PdRu3Si3Zr2 (#38); optPBE-vdW (remark: doubtful: it includes the strain energy of another functional's geometry); formation energy from the elements: -0.69 eV atom⁻¹
MoNbRhTa (#216), neutral antisite Rh on the Nb sublattice, 32 atoms per supercell; GGA-PBEsol; density of states within about 0.4 eV of the Fermi energy: 0.811 states/eV per atom